{"formula": "In-Ga-Zn oxide (amorphous, 2:1:3 metal atomic ratio)", "case": "O atom (bonded to 2 Ga and 1 Zn; 3.76 Å from the defect) at an O vacancy holding two H (charge 0; as two H on metals; the missing O was bonded to 3 In and 1 Zn; nearest metals In at 2.0 Å, In at 2.1 Å, Zn at 2.5 Å, In at 2.6 Å and Zn at 3.2 Å)", "xc": "r2SCAN", "remark": "not checked against measurements; a learned potential made the glass; with the core hole its sign may differ", "initial-state O 1s binding-energy shift (relative to its element's mean in the defect-free film) [eV]": -0.23, "initial-state O 1s binding-energy shift (relative to the same atom without the defect) [eV]": 0.04}